| Crystal | Space group | System | Functional | Remark | a_iso(²⁷Al) [MHz] | ²⁷Al anisotropic hyperfine constant b (A∥ = a + 2b) [MHz] |
|---|---|---|---|---|---|---|
| α-Al2O3 | R-3c | Ge-vacancy pair (Ge_Al–V_O), charge -2, spin 1/2, about C1 symmetry, nucleus: Al with 5 O at 1.78 to 2.19 Å, 2.36 Å from the atom with the most spin | r2SCAN on HSE06 geometries | the isotropic part lacks core polarization | 103 | 6.20 |
| AlN | - | C on the N site (C_N), charge 0, spin 1/2, about Cs symmetry, nucleus: Al with 3 N at 1.87 to 1.89 Å and 1 C at 2.03 Å, 2.03 Å from the atom with the most spin | HSE06 | the isotropic part lacks core polarization | 52.6 | 17.6 |